Compound & Symmetry & Case & Functional & Remark & Result \\
\hline
Al vacancy near the Si$_{3}$N$_{4}$/polar-Al$_{0.25}$Ga$_{0.75}$N interfaces & - & interface 2: N-polar Al$_{0.25}$Ga$_{0.75}$N(000$\bar{1}$) against Si$_{3}$N$_{4}$, site 1.4 Å into Al$_{0.25}$Ga$_{0.75}$N with 4 N neighbours & r2SCAN & one site in one model; includes a wider rearrangement of the stack; not converged with the cell's size; the same calculation in HSE06 missed its lab check & defect effective U parameter centered on charge state -2 0.66 eV \\
amorphous gallium-zinc oxide (1:2 Ga:Zn) & - & Zn atom (bonded to 4 O; 3.91 Å from the defect) at an O vacancy holding two H (charge +2; as one H on metal and a hydroxyl; the missing O was bonded to 1 Ga and 3 Zn; nearest metals Zn at 1.7 Å, Zn at 2.0 Å, Zn at 2.9 Å, Ga at 3.0 Å and Zn at 3.1 Å) & HSE06 on r2SCAN geometries & such values missed their lab check; a learned potential made the glass; includes a lasting rearrangement of the glass & QCC C_Q for Zn-67 17.6 MHz \\
amorphous In2O3 & - & O atom (bonded to 4 In; 3.01 Å from the defect) (the lower in coupling of 2 such) at an O vacancy holding one H (charge +1; as H on metal; the missing O was bonded to 4 In; nearest metals In at 2.3 Å, In at 2.4 Å, In at 2.5 Å, In at 2.5 Å and In at 3.0 Å) & r2SCAN & such values missed their lab check; a learned potential made the glass; the sign means little, as η is near 1 & nuclear quadrupole coupling constant C_Q of ¹⁷O -0.60 MHz; electric-field-gradient (EFG) asymmetry η 0.93 \\
gaseous Si5H12 & - & name: neopentasilane & binary-encounter-Bethe (BEB) theory on G0W0 levels//ωB97X-D3(BJ) & not checked against measurements & total electron impact ionisation cross-section at 12 eV 1.13 Å²; total electron impact ionisation cross-section at 15 eV 4.71 Å²; total electron impact ionisation cross-section at 20 eV 10.9 Å²; total electron impact ionisation cross-section at 30 eV 18.6 Å²; total electron impact ionisation cross-section at 50 eV 22.8 Å²; total electron impact ionisation cross-section at 70 eV 22.5 Å² \\
a 6-atom Mn cluster on monolayer MoSe2 & - & unreacted with the surface & PBEsol & the same calculation in r2SCAN+rVV10 missed its lab check; its magnetic state differs between methods; the flat form isn't level & energy of the non-flat (heaped or upright) geometry referenced to the flat-lying geometry -1.14 eV \\
H_O in low-density a-InGaZnO$_{4}$ (4.75 g/cm³) & - & averaged over sites & HSE06 (relaxed in HSE06) + transition-state theory with r2SCAN prefactors & a learned potential made the glass; not checked against measurements & order of magnitude (log10) of the per-second rate of the lowest-barrier H hop among the metals at 250 °C, charge state +1 -0.8 \\
wurtzite AlN & P6$_{3}$mc & pair made of an oxygen-for-nitrogen substitution and a germanium-for-aluminum substitution, charge -1, spin 1/2, about C1 symmetry, nucleus: N with 4 Al at 1.88 to 1.90 Å, 3.47 Å from the atom with the most spin & r2SCAN on HSE06 geometries & this charge is never the stable one; in a test radical the isotropic part was over 25% off the all-electron value & isotropic ¹⁴N hfcc 19.8 MHz; dipolar hyperfine coupling T of ¹⁴N (A∥ = A$_{iso}$ + 2T) 1.58 MHz \\
the reaction Ni(CH2CHCH2)(Cp)* → Ni(CH2CHCH2)* + (Cp)* on Al-terminated Ni2Al3(10-11) & - & - & rev-vdW-DF2 & this method missed its lab check; DFT didn't follow the whole path & barrier height from the adsorbed reactant to the transition state 0.53 eV; transition-state energy relative to the gas-phase reactant -0.63 eV \\
O vacancy near the interface of amorphous HfO$_{2}$ on monolayer WSe$_{2}$ & - & 6.3 Å into the amorphous HfO2 from interface 1, total charge 0, reaction: among the atoms of the O vacancy + H2, a step that breaks Hf-O, Hf-O, Hf-O and Hf-H and forms Hf-H and Hf-O & HISS & one path at one site in one model; a more direct path may be much lower; not checked against measurements & E$_{TS}$ relative to neutral site + H$_{2}$(g) -0.95 eV \\
uncovered (0001) surface of the hexagonal phase of La$_{2}$O$_{3}$ & - & ordered monolayer of the sulfonic acid C10H5F17O3S (R-SO3H → RSO3* + H*, R = 1H,1H,2H,2H-perfluorodecyl, H* on a surface anion), 2.49 molecules per square nanometre, with 1 in the computational cell & r2SCAN+rVV10 on rev-vdW-DF2 geometries & not checked against measurements; includes a rearrangement of the surface & reaction energy per molecule relative to the uncoated surface and gas-phase molecules (negative = favorable) -3.67 eV \\
α-cristobalite SiO$_{2}$(101) with 4.9 × 10¹⁴ Si-CH$_{3}$ cm⁻² & - & etch step (*O)3Si(CH3) + HF(g) + HF(g) → (*O)2SiF(CH3) + *OH + HF(g) (HF breaking the Si-O back bond, with a second HF as the proton's relay), 1.63 nm² surface cell & HSE06-D3(BJ)//r2SCAN+rVV10 with a CCSD(T) cluster correction & r2SCAN+rVV10 missed its lab check on barriers; a higher saddle may lie on the way; the saddle covers only a later part of the step; the saddle covers only part of the step & reverse activation barrier with respect to the adsorbed final state 0.12 eV \\
the aqueous cleavage of the Si-O bond of Si(CH3)F2-OSiH3 (a cluster model of a low-k organosilicate) by F⁻ & - & 3 further explicit waters, etchant at 1 mol/L, associative path & r2SCAN-D4/SMD//B3LYP-D4 & this method missed its lab check; no saddle was found, so a constrained structure stands in for it & ΔG(isolated reactants → transition state 2) for cleavage of the Si–O bond at 25 °C 65.7 kJ/mol \\
single-layer AgAlP$_{2}$S$_{6}$ with the CuInP$_{2}$S$_{6}$ structure & - & P↑, relaxed from a polar initial configuration & HSE06 on r2SCAN+rVV10 geometries & not checked against measurements; it has no polar well & calculated bandgap 3.17 eV \\
adlayer of Cp on Mo/Si-terminated tetragonal MoSi2(110) & - & surface cell area 1.61 nm² & rev-vdW-DF2 & not checked against measurements; the surface itself rearranges; a forced packing, past saturation & adsorbate formation energy averaged over the layer, 5.6 nm⁻², with chemical potentials set by CH$_{4}$(g) and H$_{2}$(g) 6.17 eV \\
NH$_{3}$ on Ru(0001) with 1.9 preadsorbed MeCp ligands per nm² & - & surface cell area 1.59 nm² & RPBE//rev-vdW-DF2 & the same calculation in rev-vdW-DF2 missed its lab check on clean surfaces & energy of adsorption (negative = exothermic) -0.28 eV \\
HfSiO4 & I41/amd & Zn on Hf's site, charge -1, spin 1/2, about Cs symmetry, nucleus: Si with 4 O at 1.57 to 1.67 Å, 1.67 Å from the atom with the most spin & PBEsol on HSE06 geometries & this charge is never the stable one; the isotropic part lacks core polarization & isotropic HFCC of ²⁹Si 22.8 MHz; anisotropic ²⁹Si hyperfine constant b (A∥ = a + 2b) -0.46 MHz \\
amorphous In-Ga-Zn oxide (In:Ga:Zn = 3:1:1) & - & O atom (bonded to 2 In and 1 Ga; 2.75 Å from the defect) at interstitial H (charge +1; as a hydroxyl; nearest metals Ga at 2.4 Å, In at 2.6 Å, In at 2.7 Å, Zn at 2.8 Å and In at 3.0 Å) & r2SCAN & such values missed their lab check; a learned potential made the glass & nuclear quadrupole coupling constant C_Q of ¹⁷O 5.73 MHz; electric-field-gradient (EFG) asymmetry η 0.25 \\
layered hexagonal phase of Zn$_{0.67}$Mg$_{0.33}$O with scandium on 12.5% of the cation sites and a compensating cation-vacancy concentration of 6.25% of those sites, constrained to stay flat & - & fully relaxed, single Zn$_{23}$Mg$_{16}$Sc$_{6}$O$_{48}$ SQS & r2SCAN & not checked against measurements & relative energy (wurtzite phase = 0) -7.4 meV per formula unit \\
a single Pt adatom on Au(111) under 3% of biaxial tension & - & - & r2SCAN+rVV10 & - & minimum adatom–Au distance in the ground-state adsorption geometry 2.57 Å; vertical adatom height in the most favourable adsorption site, referenced to the clean surface's outermost atom 1.64 Å; Bader charge q in the most favorable site -0.16 e; adatom local spin magnetic moment, magnitude, by Hirshfeld analysis at the energetically most favourable site 0.00 μ_B; hcp-hollow energy minus fcc-hollow energy 0.144 eV \\
O diffusion along the coincidence interface of Mo(110) with two sheets of graphene & - & coincidence lattice of 16:22 surface meshes, azimuthal rotation 6.2°, graphene strained by -0.1% and -2.6% & RPBE+D4 & the same calculation in r2SCAN missed its lab check; an idealized interface; its electronic state is unsure; its dispersion energy is unsure & segregation energy, E$_{seg}$, with respect to the most stable bulk site in Mo (negative for attraction) -3.38 eV \\
WSe2 & P63/mmc & 2H polytype, in shear on (0001) along [1-100], other stresses relaxed & optB88-vdW & - & Cauchy shear stress τ under 1.4% shear deformation 0.16 GPa; Cauchy shear stress τ under 3.5% shear deformation 0.36 GPa; Cauchy shear stress τ under 4.4% shear deformation 0.42 GPa; Cauchy shear stress τ under 5.2% shear deformation 0.41 GPa; Cauchy shear stress τ under 7% shear deformation 0.36 GPa \\
amorphous In-Ga oxide (In:Ga = 1:1) & - & O atom (neighbours Ga at 1.83 Å (which has 4 O), Ga at 2.01 Å (6 O), In at 2.11 Å (5 O)), defect-free, quenched sample 5, 1 eV broadening, energy scale calibrated to ZnO's measured peak & r2SCAN with a full core hole & not checked against measurements; a learned potential made the glass & O K-edge σ$_{abs}$ at peak 1 of 5 0.80 Mb; O K-edge absorption cross section at the 2nd of 5 peaks 0.83 Mb; O K-edge XANES intensity at the top of peak 3 of 5 (as a cross section) 0.90 Mb; O K-edge NEXAFS peak height (absolute cross section, 4th of 5 peaks) 0.72 Mb; O K-edge NEXAFS peak height (absolute cross section, 5th of 5 peaks) 0.52 Mb \\
amorphous WO3 & - & reaction W-O + H2S → W-SH + H-O of one molecule with one W-O bond, at one 1.7 Å bond picked for a low transition state, with the attacked W bonded to 4 O, and the leaving O to 1 W & r2SCAN on r2SCAN+rVV10 geometries & not checked against measurements; a learned potential made the glass; other bonds change too; its cells are open ones, with large voids; the search is unsure in glasses with a metal & energy of the unreacted molecule adjacent to the bond vs. the isolated molecule and guest-free glass -0.57 eV \\
gaseous W(C2H4)(CO)5 & - & name: pentacarbonyl(ethylene)tungsten & G0W0@ωB97X-D3(BJ)//ωB97X-D3(BJ) & not checked against measurements & IE of occupied level 7, numbered from the top with degenerate levels merged 14.5 eV; IE of occupied level 8, numbered from the top with degenerate levels merged 15.1 eV; IE of occupied level 9, numbered from the top with degenerate levels merged 15.4 eV; IE of occupied level 10, numbered from the top with degenerate levels merged 15.7 eV; IE of occupied level 11, numbered from the top with degenerate levels merged 16.0 eV; IE of occupied level 12, numbered from the top with degenerate levels merged 16.5 eV \\